DFT results

1. loss of one F atom from adsorbed AlHF<sub>2</sub> to the Al/Ru-terminated RuAl(110) surface, leaving AlHF* and F*: harmonic transition-state theory on optB88-vdW//rev-vdW-DF2 (remark: the same calculation in rev-vdW-DF2 missed its lab check on barriers) log10 of the rate constant of the forward reaction in s⁻¹ at 200 °C 7.9, log10 of the rate constant of the forward reaction in s⁻¹ at 300 °C 8.8, log10 of the rate constant of the forward reaction in s⁻¹ at 400 °C 9.5, log₁₀(k_−1/s⁻¹), reverse step, per site with θ = 1 for each reacting adsorbate, T = 300 °C 12.6, log10 of the reactive sticking coefficient at 300 °C 0.0
2. reaction Mo(CH2CHCH2)Cp(CO)2* + H* → MoCp(CO)2* + CH3CHCH2* on Mo(110) precovered with 4.6 H per nm², 1.75 nm² cell: harmonic transition-state theory on rev-vdW-DF2 (remark: this method missed its lab check on clean surfaces' barriers; a bond is so stretched that an adsorbate may be little more than its pieces; an adsorbed state may be short-lived; a lower path, on which other bonds change too, may exist; the barrier may be too low, as DFT didn't follow the whole path; DFT didn't follow the whole path; may be too fast, as any rise to the separated fragments isn't counted) log10(k<sub>f</sub>/s⁻¹) at 200 °C, per site at unit coverages 1.6, log10(k<sub>f</sub>/s⁻¹) at 300 °C, per site at unit coverages 3.6, log10(k<sub>f</sub>/s⁻¹) at 400 °C, per site at unit coverages 5.0
3. surface step CH<sub>3</sub>CCHCCH<sub>2</sub>* → CH<sub>2</sub>CCH* + CH<sub>3</sub>C* on aluminum/copper-terminated θ-CuAl<sub>2</sub>(101): harmonic transition-state theory on RPBE//rev-vdW-DF2 (remark: the surface itself rearranges; a much lower path may exist) log10 of the rate constant of the forward reaction in s⁻¹ at 200 °C -7.3, log10 of the rate constant of the forward reaction in s⁻¹ at 300 °C -3.8, log10 of the rate constant of the forward reaction in s⁻¹ at 400 °C -1.3, log₁₀(k_−1/s⁻¹), reverse step, per site with θ = 1 for each reacting adsorbate, T = 300 °C 2.4
4. elementary step Al(C2H5)2(Cp)* -> Al(C<sub>2</sub>H<sub>5</sub>)<sub>2</sub>* + (Cp)* on the Al/Co-terminated CoAl(110) slab: harmonic transition-state theory on RPBE//rev-vdW-DF2 (remark: an adsorbate's ring lies on the surface, and has nearly left its metal; the program warned about an electronic state; no saddle was found on the path) log10 of the rate constant of the forward reaction in s⁻¹ at 200 °C 12.1, log10 of the rate constant of the forward reaction in s⁻¹ at 300 °C 12.7, log10 of the rate constant of the forward reaction in s⁻¹ at 400 °C 13.1
5. reaction Ni(EtCp)2* → Ni(EtCp)* + (EtCp)* on Ni/Si-terminated NiSi(111) precovered with 1.3 (EtCp) per nm², 1.54 nm² cell: harmonic transition-state theory on optB88-vdW//rev-vdW-DF2 (remark: the same calculation in rev-vdW-DF2 missed its lab check on clean surfaces' barriers; DFT didn't follow the whole path) log10 of the rate constant of the forward reaction in s⁻¹ at 200 °C -0.7, log10 of the rate constant of the forward reaction in s⁻¹ at 300 °C 1.7, log10 of the rate constant of the forward reaction in s⁻¹ at 400 °C 3.3, log₁₀(k_−1/s⁻¹), reverse step, per site with θ = 1 for each reacting adsorbate, T = 300 °C -18.5
6. CH<sub>3</sub>CH<sub>2</sub>I(ads) → CH<sub>2</sub>CH<sub>2</sub>I(ads) + H(ads) on Ru(0001) with 0.6 nm⁻² of preadsorbed para-cymene, 1.59 nm² cell, cymene: p-cymene: harmonic transition-state theory on optB88-vdW//rev-vdW-DF2 (remark: the same calculation in rev-vdW-DF2 missed its lab check on clean surfaces' barriers; the saddle is mainly another motion than the bond's breaking; may be too fast, as any rise to the separated fragments isn't counted; a reactant or product has no intact minimum; further bonds break past the saddle) log10 of the rate constant of the forward reaction in s⁻¹ at 200 °C 11.8, log10 of the rate constant of the forward reaction in s⁻¹ at 300 °C 12.0, log10 of the rate constant of the forward reaction in s⁻¹ at 400 °C 12.2
7. ZrF4* + AlCl2* → AlCl2F* + ZrF3* over Al-terminated ZrAl3(110) in the D0_23 structure: harmonic transition-state theory on RPBE//rev-vdW-DF2 log10(k<sub>f</sub>/s⁻¹) at 200 °C, per site at unit coverages 5.8, log10(k<sub>f</sub>/s⁻¹) at 300 °C, per site at unit coverages 7.1, log10(k<sub>f</sub>/s⁻¹) at 400 °C, per site at unit coverages 8.0, log₁₀(k_−1/s⁻¹), reverse step, per site with θ = 1 for each reacting adsorbate, T = 300 °C 9.6
8. reaction Ni(CH2CHCH2)(Cp)* + O* → Ni(CH2CHCH2)* + cyclo[CH(O)CHCHCHCH]* on Ni(111): harmonic transition-state theory on r2SCAN+rVV10//rev-vdW-DF2 (remark: the same calculation in rev-vdW-DF2 missed its lab check on barriers; its magnetic state may differ from rev-vdW-DF2's; the path may rise further; a lower minimum lies just before the saddle; only an estimate, as no saddle converged) log10(k<sub>f</sub>/s⁻¹) at 200 °C, per site at unit coverages 9.3, log10(k<sub>f</sub>/s⁻¹) at 300 °C, per site at unit coverages 9.8, log10(k<sub>f</sub>/s⁻¹) at 400 °C, per site at unit coverages 10.2
9. surface reaction Al(CH<sub>3</sub>CH(CH<sub>2</sub>)CH<sub>3</sub>)2Cl(ads) → Al(CH<sub>3</sub>CH(CH<sub>2</sub>)CH<sub>3</sub>)Cl(ads) + CH<sub>3</sub>CH(CH<sub>2</sub>)CH<sub>3</sub>(ads) on Ni<sub>2</sub>Al<sub>3</sub>(10-11) with Al termination: harmonic transition-state theory on optB88-vdW//rev-vdW-DF2 (remark: the same calculation in rev-vdW-DF2 missed its lab check on barriers) log10 of the rate constant of the forward reaction in s⁻¹ at 200 °C 7.6, log10 of the rate constant of the forward reaction in s⁻¹ at 300 °C 8.5, log10 of the rate constant of the forward reaction in s⁻¹ at 400 °C 9.1, log₁₀(k_−1/s⁻¹), reverse step, per site with θ = 1 for each reacting adsorbate, T = 300 °C 5.5, log10 of the reactive sticking coefficient at 300 °C 0.0
10. reaction Ti(N(CH3)2)3(Cp)* → Ti(CH3NCH2)(N(CH3)2)2(Cp)* + H* on Si-terminated C54-TiSi2(111) precovered with 13.2 H per nm², 1.82 nm² cell: harmonic transition-state theory on RPBE//rev-vdW-DF2 (remark: the surface itself rearranges; the layer rearranges into a lower form than its reference; the layer has a lower arrangement that the search missed; counts from the reactant's rearranged layer; the top may be too high, as its layer is in a higher form than the reactant's; the search may have missed a lower arrangement of the layer; may include a further rebuilding of the surface; no saddle, and the path may rise further; may be too fast, as any rise to the separated fragments isn't counted; the reactant is unbound in this method, so this means little) log10 of the rate constant of the forward reaction in s⁻¹ at 200 °C -3.2, log10 of the rate constant of the forward reaction in s⁻¹ at 300 °C -0.6, log10 of the rate constant of the forward reaction in s⁻¹ at 400 °C 1.2
11. reaction Al(CH3)(Cp)* → Al(Cp)* + CH3* on Al-terminated NiAl(100): harmonic transition-state theory on r2SCAN+rVV10//rev-vdW-DF2 (remark: the same calculation in rev-vdW-DF2 missed its lab check on barriers; an adsorbate's ring lies on the surface, and has nearly left its metal; the saddle is mainly another motion than the bond's breaking) log10 of the rate constant of the forward reaction in s⁻¹ at 200 °C 7.6, log10 of the rate constant of the forward reaction in s⁻¹ at 300 °C 8.4, log10 of the rate constant of the forward reaction in s⁻¹ at 400 °C 8.9, log₁₀(k_−1/s⁻¹), reverse step, per site with θ = 1 for each reacting adsorbate, T = 300 °C 4.6
12. CH<sub>3</sub>CHCH<sub>2</sub>(a) → CH<sub>3</sub>CHCH(a) + H(a) on the Rh(100) facet: harmonic transition-state theory on optB88-vdW//rev-vdW-DF2 (remark: the same calculation in rev-vdW-DF2 missed its lab check on barriers) log10 of the rate constant of the forward reaction in s⁻¹ at 200 °C 9.2, log10 of the rate constant of the forward reaction in s⁻¹ at 300 °C 9.9, log10 of the rate constant of the forward reaction in s⁻¹ at 400 °C 10.3, log₁₀(k_−1/s⁻¹), reverse step, per site with θ = 1 for each reacting adsorbate, T = 300 °C 8.3, log10 of the reactive sticking coefficient at 300 °C 0.0
13. reaction AlH2(Cp)* → AlH(Cp)* + H* on Al/Cu-terminated η2-CuAl(001) (axes b < c < a): harmonic transition-state theory on rev-vdW-DF2 (remark: this method missed its lab check on barriers; no saddle was found on the path) log10 of the rate constant of the forward reaction in s⁻¹ at 200 °C 10.0, log10 of the rate constant of the forward reaction in s⁻¹ at 300 °C 10.7, log10 of the rate constant of the forward reaction in s⁻¹ at 400 °C 11.2, log₁₀(k_−1/s⁻¹), reverse step, per site with θ = 1 for each reacting adsorbate, T = 300 °C 12.2, log10 of the reactive sticking coefficient at 300 °C 0.0
14. CCCHCHO(a) → CHCHCC(a) + O(a) on the Ir(100) facet: harmonic transition-state theory on rev-vdW-DF2 (remark: this method missed its lab check on barriers) log10 of the rate constant of the forward reaction in s⁻¹ at 200 °C 3.9, log10 of the rate constant of the forward reaction in s⁻¹ at 300 °C 5.5, log10 of the rate constant of the forward reaction in s⁻¹ at 400 °C 6.6, log₁₀(k_−1/s⁻¹), reverse step, per site with θ = 1 for each reacting adsorbate, T = 300 °C 2.7
15. the reaction HI* → H* + I* on Al-terminated γ-TiAl(110) precovered with 7.3 I per nm², 1.37 nm² cell: harmonic transition-state theory on optB88-vdW//rev-vdW-DF2 (remark: the same calculation in rev-vdW-DF2 missed its lab check on clean surfaces' barriers; the surface itself rearranges; the layer rearranges into a lower form than its reference; the layer has a lower arrangement that the search missed; counts from the reactant's rearranged layer; the search may have missed a lower arrangement of the layer; may include a further rebuilding of the surface) log10 of the rate constant of the forward reaction in s⁻¹ at 200 °C 8.0, log10 of the rate constant of the forward reaction in s⁻¹ at 300 °C 8.8, log10 of the rate constant of the forward reaction in s⁻¹ at 400 °C 9.4
16. the reaction SiH2I2* → SiHI2* + H* on Si-terminated tetragonal WSi2(112) precovered with 14.5 F per nm², 1.24 nm² cell: harmonic transition-state theory on RPBE//rev-vdW-DF2 (remark: the surface itself rearranges; the layer rearranges into a lower form than its reference; the layer has a lower arrangement that the search missed; counts from the reactant's rearranged layer; may include a further rebuilding of the surface; only an estimate, as no saddle converged; the reactant is unbound in this method, so this means little) log10 of the rate constant of the forward reaction in s⁻¹ at 200 °C -10.0, log10 of the rate constant of the forward reaction in s⁻¹ at 300 °C -5.9, log10 of the rate constant of the forward reaction in s⁻¹ at 400 °C -3.1
17. HF* → F* + H* step on Si-terminated NbSi<sub>2</sub>(10-12) carrying a preadsorbed fluorine density of 16.3 per nm², 1.53 nm² cell: harmonic transition-state theory on r2SCAN+rVV10//rev-vdW-DF2 (remark: the same calculation in rev-vdW-DF2 missed its lab check on clean surfaces' barriers; the surface itself rearranges; the layer has a lower arrangement that the search missed; the barrier may be too high, as the path starts above the reactants' lowest state; the layer rearranges into a higher form than its reference, and a lower one may exist; may include a further rebuilding of the surface) log10 of the rate constant of the forward reaction in s⁻¹ at 200 °C -0.6, log10 of the rate constant of the forward reaction in s⁻¹ at 300 °C 1.5, log10 of the rate constant of the forward reaction in s⁻¹ at 400 °C 3.0
18. reaction Hf(NH2)Cp2Cl2* → Hf(NH2)Cp2Cl* + Cl* on Hf/N-terminated HfN(100): harmonic transition-state theory on rev-vdW-DF2 (remark: this method missed its lab check on barriers; an adsorbate's ring lies on the surface, and has nearly left its metal) log10 of the rate constant of the forward reaction in s⁻¹ at 200 °C 7.5, log10 of the rate constant of the forward reaction in s⁻¹ at 300 °C 8.4, log10 of the rate constant of the forward reaction in s⁻¹ at 400 °C 9.0
19. adsorbed AlI<sub>3</sub> → adsorbed AlI<sub>2</sub> + adsorbed I on Al/Sc-terminated Al<sub>3</sub>Sc(111) bearing 2.5 acac ligands per nm², 2.03 nm² cell, acac: acetylacetonate: harmonic transition-state theory on optB88-vdW//rev-vdW-DF2 (remark: the same calculation in rev-vdW-DF2 missed its lab check on clean surfaces' barriers; the layer rearranges into a higher form than its reference, and a lower one may exist; an adsorbed state may be short-lived; may be too fast, as any rise to the separated fragments isn't counted) log10 of the rate constant of the forward reaction in s⁻¹ at 200 °C 11.9, log10 of the rate constant of the forward reaction in s⁻¹ at 300 °C 11.9, log10 of the rate constant of the forward reaction in s⁻¹ at 400 °C 12.0
20. breakdown of SiCl<sub>2</sub>CH<sub>3</sub> already adsorbed on tungsten (110) into CH<sub>3</sub>* and SiCl<sub>2</sub>*: harmonic transition-state theory on rev-vdW-DF2 (remark: this method missed its lab check on barriers; only an estimate, as no saddle converged; further bonds break past the saddle) log10 of the rate constant of the forward reaction in s⁻¹ at 200 °C 2.6, log10 of the rate constant of the forward reaction in s⁻¹ at 300 °C 4.4, log10 of the rate constant of the forward reaction in s⁻¹ at 400 °C 5.7, log₁₀(k_−1/s⁻¹), reverse step, per site with θ = 1 for each reacting adsorbate, T = 300 °C 3.6
21. decomposition SiH<sub>2</sub>OH* → SiH<sub>2</sub>* + OH* on MoSi<sub>2</sub>(110) (tetragonal, Mo/Si-terminated): harmonic transition-state theory on RPBE//rev-vdW-DF2 log10 of the rate constant of the forward reaction in s⁻¹ at 200 °C 3.7, log10 of the rate constant of the forward reaction in s⁻¹ at 300 °C 5.1, log10 of the rate constant of the forward reaction in s⁻¹ at 400 °C 6.2, log₁₀(k_−1/s⁻¹), reverse step, per site with θ = 1 for each reacting adsorbate, T = 300 °C 6.8
22. the reaction Si3H8* → SiH3SiH2* + SiH3* on Si-terminated PtSi(011) (axes b < a < c) precovered with 3.8 CH2CHCH2 per nm², 1.58 nm² cell: harmonic transition-state theory on r2SCAN+rVV10//rev-vdW-DF2 (remark: the same calculation in rev-vdW-DF2 missed its lab check on clean surfaces' barriers; the layer rearranges into a higher form than its reference, and a lower one may exist; a lower path, on which other bonds change too, may exist) log10 of the rate constant of the forward reaction in s⁻¹ at 200 °C -13.9, log10 of the rate constant of the forward reaction in s⁻¹ at 300 °C -9.4, log10 of the rate constant of the forward reaction in s⁻¹ at 400 °C -6.3, log₁₀(k_−1/s⁻¹), reverse step, per site with θ = 1 for each reacting adsorbate, T = 300 °C -15.4, log10 of the reactive uptake coefficient at 300 °C, excluding site blocking by the layer -22.2
23. reaction Co(acac)2* → Co(acac)* + acac* on Si-terminated CoSi2(111) precovered with 2.7 N(CH3)2 per nm², 1.49 nm² cell, acac: acetylacetonate: harmonic transition-state theory on RPBE//rev-vdW-DF2 (remark: may be too fast, as any rise to the separated fragments isn't counted; the reactant is unbound in this method, so this means little) log10 of the rate constant of the forward reaction in s⁻¹ at 200 °C 13.0, log10 of the rate constant of the forward reaction in s⁻¹ at 300 °C 13.1, log10 of the rate constant of the forward reaction in s⁻¹ at 400 °C 13.1
24. bond scission in Mo(C<sub>6</sub>H<sub>6</sub>)<sub>2</sub>* to give Mo(C<sub>6</sub>H<sub>6</sub>)* and C<sub>6</sub>H<sub>6</sub>* on a β-Mo<sub>2</sub>N(001) slab terminated by Mo and N atoms: harmonic transition-state theory on optB88-vdW//rev-vdW-DF2 (remark: the same calculation in rev-vdW-DF2 missed its lab check on barriers; an adsorbed state has a lower form, perhaps behind a barrier; the path may rise further; a lower path, on which other bonds change too, may exist; only an estimate, as no saddle converged) log10 of the rate constant of the forward reaction in s⁻¹ at 200 °C 0.8, log10 of the rate constant of the forward reaction in s⁻¹ at 300 °C 2.9, log10 of the rate constant of the forward reaction in s⁻¹ at 400 °C 4.4
25. reaction AlH3(N(CH3)3)* → AlH3* + N(CH3)3* on Al/Rh-terminated RhAl(110) precovered with 15.8 Al per nm², 1.01 nm² cell: harmonic transition-state theory on rev-vdW-DF2 (remark: this method missed its lab check on clean surfaces' barriers; the surface itself rearranges; an adsorbed state may be short-lived; the barrier may be too high, as the path starts above the reactants' lowest state; may be too fast, as any rise to the separated fragments isn't counted) log10 of the rate constant of the forward reaction in s⁻¹ at 200 °C 5.1, log10 of the rate constant of the forward reaction in s⁻¹ at 300 °C 6.5, log10 of the rate constant of the forward reaction in s⁻¹ at 400 °C 7.5
26. PtF<sub>6</sub>(a) → PtF<sub>5</sub>(a) + F(a) on the Pt(111) facet: harmonic transition-state theory on r2SCAN+rVV10//rev-vdW-DF2 (remark: the same calculation in rev-vdW-DF2 missed its lab check on barriers) log10 of the rate constant of the forward reaction in s⁻¹ at 200 °C 3.4, log10 of the rate constant of the forward reaction in s⁻¹ at 300 °C 5.1, log10 of the rate constant of the forward reaction in s⁻¹ at 400 °C 6.4, log₁₀(k_−1/s⁻¹), reverse step, per site with θ = 1 for each reacting adsorbate, T = 300 °C 1.3, log10 of the reactive sticking coefficient at 300 °C 0.0
27. the reaction SiH3SiHSiH3* → SiH3SiH* + SiH3* on Si/Ti-terminated Ti5Si3(0001): harmonic transition-state theory on optB88-vdW//rev-vdW-DF2 (remark: the same calculation in rev-vdW-DF2 missed its lab check on barriers; the program warned about an electronic state; the barrier may be far too high, as the top wasn't joined to the reactant; no saddle, as the path falls straight to the products) log10 of the rate constant of the forward reaction in s⁻¹ at 200 °C 7.2, log10 of the rate constant of the forward reaction in s⁻¹ at 300 °C 8.2, log10 of the rate constant of the forward reaction in s⁻¹ at 400 °C 8.9, log₁₀(k_−1/s⁻¹), reverse step, per site with θ = 1 for each reacting adsorbate, T = 300 °C -1.3
28. the reaction Al(CH3)3* → Al(CH3)2* + CH3* on Al/Ir-terminated IrAl(110) precovered with 2.9 CH2CHCH2 per nm², 1.02 nm² cell: harmonic transition-state theory on r2SCAN+rVV10//rev-vdW-DF2 (remark: the same calculation in rev-vdW-DF2 missed its lab check on clean surfaces' barriers; a bond is so stretched that an adsorbate may be little more than its pieces; an adsorbed state may be short-lived; it may split as it lands; no saddle, as the path falls straight to the products) log10 of the rate constant of the forward reaction in s⁻¹ at 200 °C 11.4, log10 of the rate constant of the forward reaction in s⁻¹ at 300 °C 11.7, log10 of the rate constant of the forward reaction in s⁻¹ at 400 °C 11.8